DFT results

## hexagonal Os2 Sc1 [P6<sub>3</sub>/mmc]
r2SCAN results
mean Bader charge (Sc): 1.64 e
mean Bader charge (Os): -0.82 e

## orthorhombic B7 Nb3 V1 [Cmcm]
r2SCAN results
electrons per atom (filled shells, Nb 4d): 4.1
band centre from the Fermi level (filled shells, Nb 4d): -4.01 eV
electrons per atom (filled shells, V 3d): 4.0
band centre from the Fermi level (filled shells, V 3d): -3.30 eV
electrons per atom (filled shells, B 2p): 2.5
band centre from the Fermi level (filled shells, B 2p): -5.77 eV

## monoclinic Co1 Cs5 O5 Rb1 Zn1 [Cm]
r2SCAN+U+rVV10 shifted to the HSE06 gap results
refractive index at 589 nm (at 35° from a): 1.90
refractive index at 589 nm (along b): 1.94
refractive index at 589 nm (at 43° from c): 1.97

## triclinic Ca2 O10 Si2 Ti1 Zr1 [P-1]
r2SCAN results
theoretical least direct gap: 3.70 eV

## tetragonal Pd14 V1 Zn1 [P4/mmm]
r2SCAN results
formation energy: -0.2 eV/atom

## Ba7Ca2Mn3Cr2O20 [C2/m]
r2SCAN+U results
shear modulus: 47.5 GPa
Young's modulus: 122 GPa
Poisson ratio: 0.29
density: 5.36 g/cm³
hydrostatic bulk modulus: 95.0 GPa
universal anisotropy index: 0.28

## monoclinic Cs1 H3 K1 Li1 [P2<sub>1</sub>/m]
r2SCAN results
volume: 24 Å³/atom

## Pd8AuTe2 [C2/m]
r2SCAN results
resistivity times mean free path along worst axis: 19.7 ×10⁻¹⁶ Ω m²

## cubic RbGeI<sub>3</sub>
r2SCAN+rVV10 results
energy above hull: 41 meV/atom
cohesive energy: 2.70 eV/atom
density: 4.47 g/cm³
formation energy with spin-orbit coupling: -0.836 eV/atom

## monoclinic H1 Ho1 O12 P4 [P2<sub>1</sub>/c]
HSE06 results
remark: 4f levels left out
theoretical band gap: 7.7 eV

## Ba2PdAsH [P21/m]
r2SCAN+rVV10 results
volume: 26 Å³/atom

## LiTlP2O7 [P21]
HSE06 results
theoretical band gap: 4.3 eV

## hexagonal O9 Si3 Ta1 Tl1 [P-6c2]
r2SCAN results
electrons per atom (filled shells, Si 3p): 0.9
band centre from the valence band top (filled shells, Si 3p): -4.59 eV
electrons per atom (filled shells, O 2p): 5.1
band centre from the valence band top (filled shells, O 2p): -2.80 eV

## tetragonal As1 Ca1 Zr1 [I4/mmm]
r2SCAN results
mean interband ε2 from 800 to 2500 nm: 16

## RbPmTe4 [P4/nbm]
r2SCAN+rVV10 shifted to the HSE06 gap results
remark: 4f levels left out
theoretical onset above band gap: 1.13 eV
onset of direct absorption at 10 per μm: 2.06 eV
direct absorption at 589 nm: 14 per μm
efficiency of an ideal solar cell 0.5 μm thick by direct absorption: 7.3 %

## PtAu2Zn7 [P3m1]
r2SCAN results
mean Bader basin volume (Pt): 21.7 Å³
mean Bader basin volume (Au): 24.0 Å³
mean Bader basin volume (Zn): 13.7 Å³